First-principles data

Formula  Symmetry  System  Theory  Remark  Result
WN (tungsten mononitride)  Pm$\bar{3}$m  one Br atom captured by the W monovacancy, Br next to 3 W and 7 N, host N displaced off the lattice sites, including the vacancy's formation, Br taken from HBr with release of H2, removed W referred to the pure element  r²SCAN+rVV10 on rescaled r²SCAN geometries  not checked against measurements  solution energy E$_{sol}$ excluding zero-point energy 5.17 eV; energy of solution corrected for zero-point vibrations using r2SCAN frequencies 5.19 eV
A-lanthanum(III) oxide  -  Ni dopant on a La site ($\mathrm{Ni_{La}}$), net spin 1 μB at charge -2 and 0 μB at charge -3  HSE06  it has rearranged away from the named sites; a lower electronic state was found; the carrier changes its orbital on the way; the host also self-traps holes; such barriers missed their lab check, and real ones can be far lower  non-radiative hole-capture barrier by Marcus theory, starting from charge state -3 1.71 eV
GaN(10$\bar{1}$0):NH$_{2}$,H (one NH$_{2}$ per top Ga, one H per top N) + 6.1 HF nm⁻²  -  0.99 nm² cell  r²SCAN+rVV10  -  mean Bader charge on the unmodified surface, lifted N bonded to 1 added H -1.31 e; mean Bader charge after the modification, lifted surface N bonded to 1 H of the added atoms -1.15 e
amorphous gallium zinc oxide (1:2 Ga:Zn) with one O replaced by Cl  -  mean over sites, Fermi level at the conduction band minimum, against ½Cl2 and ½O2  HSE06  a learned potential made the glass; not checked against measurements; some of its traps are shallow in r2SCAN, and may ionise in a larger cell  energy of formation for charge state -1 2.68 eV